DFT results

According to HSE06, an Ag atom occupying an Al lattice site in sapphire (Al2O3) (charge -1, spin 1/2, about C1 symmetry, nucleus: O with 3 Al at 1.80 to 1.92 Å and 1 Ag at 2.27 Å, 2.27 Å from the atom with the most spin) has a smallest-magnitude principal value of the ¹⁷O hyperfine tensor of -8.00 MHz, an oxygen-17 hyperfine interaction tensor eigenvalue with the middle absolute value of -8.05 MHz, an oxygen-17 hyperfine interaction tensor eigenvalue farthest from zero of -35.8 MHz and a core spin-polarisation contribution to A_iso(¹⁷O) of 7.27 MHz.